r2SCAN+SOC predicts that TiNb2RuN4 (Pmm2) has a volume of 10.8 Å³/atom.
HSE06 hybrid DFT predicts that In4AlGaN6 (Pm) (+1% uniaxial strain along [100]) has a lattice constant a of 5.951 Å, a lattice constant b of 3.368 Å, a lattice constant c of 8.301 Å, a density of 6.388 g/cm³, a mean distance to the nearest neighbour of 2.016 Å and a shortest distance from N to its first shell of neighbours of 1.904 Å.
DFT (PBEsol) predicts that YSc5WO12 (P1) has a volume of 11.5 Å³/atom.
WC gives Au3CuAg2 (C2/m) (+3% uniaxial strain along [010]) a density of states within about 0.2 eV of the Fermi level of 0.279 states/eV per atom.
SevenNet-0 (machine-learned potential) predicts that Zr3W2AlC2 (P3m1) has a shear modulus (Hill average) of 50.42 GPa, a Young's modulus (Hill average) of 137.1 GPa, an elastic constant C11 of 226.9 GPa, an elastic constant C12 of 118.7 GPa, an elastic constant C13 of 136.2 GPa and an elastic constant C33 of 236.4 GPa.
DFT (PBEsol) gives Y3Pt2Ga (P4/mmm) an elastic constant C33 of 127.0 GPa, an elastic constant C44 of 43.00 GPa, a Poisson's ratio (Hill average) of 0.327, a longitudinal speed of sound in a polycrystal of 3.925 km/s, a transverse speed of sound in a polycrystal of 1.990 km/s and an elastic Debye temperature of 240.3 K.
HLE17 gives Cu4TiTe4 (I-42m) a mean electron effective mass of 1.25 m_e.
HSE06 hybrid DFT predicts that PbHgS2 (Amm2) (on the lattice of PbSnS2) (remark: doubtful: so small a gap may close between the k-points) has a computed band gap of 0.04 eV.